Simulation summary

At the MACE-MPA-0 (machine-learned potential) level, a neutral Pd vacancy (next to 2 Mg, 8 Pd and 2 Pt) in Mg2Pt3Pd8 [P-1] (26-atom cell, from the pure elements) shows a defect formation energy of 1.2 eV.

According to SevenNet-l3i5 (machine-learned potential), a neutral Ge-on-Cu antisite in SrCuGe [P63/mmc] (24-atom cell, from the pure elements) has a defect formation energy of -0.8 eV.